- Sc2MgO (space group P63/mmc, no. 194): linear response in r2SCAN electron-phonon coupling λ 0.306
- NaSi2N3 (space group Cmc21): Boltzmann equation in r2SCAN share of the lattice thermal conductivity that is tunnelling between modes at 300 K by the Boltzmann equation in r2SCAN 1.00 %, ratio of the best direction's lattice thermal conductivity to the worst's at 300 K by the Boltzmann equation in r2SCAN 1.24, lattice thermal conductivity in r2SCAN at 300 K in the worst direction 34.16 W/(m K), mean width of the phonons, as a share of their frequency, at 300 K by the Boltzmann equation in r2SCAN 0.60 %, mean lattice thermal conductivity at 300 K by the Boltzmann equation in r2SCAN 38.76 W/(m K)
- Hf3AlO (space group Cmcm, no. 63), (001) slab: DFT-PBEsol surface energy 2.00 J/m²
- Zr4NbC5 (space group C2/m, no. 12): DFT-r2SCAN phonon-limited resistivity at 300 K along the best direction in r2SCAN 20.43 μΩ cm, ratio of the highest to the lowest resistivity by direction in r2SCAN 1.20, phonon-limited resistivity at 77 K by Ziman's formula in r2SCAN 1.74 μΩ cm, rise of the phonon-limited resistivity with temperature at 300 K in r2SCAN 0.476 % per K, Drude lifetime of the electrons at 300 K in r2SCAN 11.5 fs, plasma energy in r2SCAN 4.35 eV
- Hf4MoN4 (space group I4/m, no. 87): r2SCAN, from the optical spectrum plasma energy of the free electrons 2.97 eV
- Rb4HfO4 (space group P21/c, no. 14): DFT-r2SCAN energy of formation -2.23 eV per atom
- K2PdBi2 (space group Cmcm, no. 63): DFT-HSE06 calculated least direct gap 0.85 eV
- SrLaNiRuO6 (space group Pc, no. 7): Boltzmann equation in r2SCAN share of the lattice thermal conductivity that is tunnelling between modes at 300 K by the Boltzmann equation in r2SCAN 10.08 %, mean width of the phonons, as a share of their frequency, at 300 K by the Boltzmann equation in r2SCAN 2.46 %
- spinel nickel orthogermanate: r2SCAN+DMFT at 600 K with no U on the anions photon energy at which an insulator's absorption reaches 5 per μm by DMFT 3.8 eV, solar absorptance of a 200 nm film by DMFT 2.6 %, absorption coefficient at 633 nm by DMFT 0.0 per μm, reflectance at 633 nm by DMFT 12 %, gap of the paramagnet in DMFT's optics 2.4 eV
- Cu2Zn3(AsO4)4 (space group P1, no. 1): r2SCAN+U volume 12.4 Å³ per atom
- PZT 75/25 (space group Pm, no. 6): G0W0 with spin-orbit coupling calculated band gap 3.96 eV
- CuTa2Te4 (space group Pm, no. 6): DFT-r2SCAN width of the hyperbolic range of photon energy 0.00 eV, chroma C* 3, lightness L* 66, redness a* 2, yellowness b* -2, least plasma energy over polarisations 1.52 eV
- palladium monotelluride (space group P42/mmc, no. 131): Boltzmann equation in r2SCAN (remark: without scattering by electrons; metallic, and in good metals electrons carry most of the heat; the lattice part leaves out scattering by electrons, so may be too high) ratio of the best direction's lattice thermal conductivity to the worst's at 300 K by the Boltzmann equation in r2SCAN 2.02, lattice thermal conductivity in its worst direction at 300 K by the Boltzmann equation in r2SCAN 4.79 W/(m K), mean lattice thermal conductivity in r2SCAN at 300 K 8.04 W/(m K)
- CuP2Se (space group Pbca, no. 61): DFT-HSE06 calculated least direct gap 1.61 eV
- BaGa2As2 (space group P21/c): r2SCAN with independent particles and HSE06's gap spread of the onset of absorption between polarisations 0.12 eV, electronic permittivity by independent particles 11.49, limiting solar efficiency of a film 500 nm thick 21.8 %, absorption coefficient at 589 nm 6.64 per μm
- Sr3BiN (space group Pm-3m), (110) surface: r2SCAN+rVV10 surface energy 0.87 J/m²
- Pd5AuSn3 (space group P63/mcm, no. 193): DFT-r2SCAN energy of formation -0.44 eV per atom
- Mg2Sn2AsP3 (space group C2, no. 5): Boltzmann equation in r2SCAN+rVV10 share of the lattice thermal conductivity that is tunnelling between modes at 300 K by the Boltzmann equation in r2SCAN 1.00 %, ratio of the best direction's lattice thermal conductivity to the worst's at 300 K by the Boltzmann equation in r2SCAN 1.26, lattice thermal conductivity in its worst direction at 300 K by the Boltzmann equation in r2SCAN 12.76 W/(m K), mean width of the phonons, as a share of their frequency, at 300 K by the Boltzmann equation in r2SCAN 0.80 %, mean lattice thermal conductivity in r2SCAN with dispersion forces at 300 K 14.2 W/(m K)
- diopside (CaMgSi2O6) (space group C2/c): DFT-r2SCAN energy of formation -3.19 eV per atom [measured: formation enthalpy -3203.2 kJ/mol (diopside, 298 K)]
- Cu2CdGeTe3S (space group Cm, no. 8): DFT-HSE06 calculated least direct gap 0.83 eV
- ScHfSn (space group P4/nmm): DFT-PBEsol bulk modulus 89 GPa
- Ba3FeMoO7 (space group I4mm): r2SCAN+U energy of formation -2.61 eV per atom
- chalcopyrite silver selenogallate: r2SCAN+rVV10 lattice thermal conductivity in its best direction at 300 K by the Boltzmann equation in r2SCAN 0.70 W/(m K)
- Zr3Rh (space group I-42m): DFT-r2SCAN energy of formation -0.44 eV per atom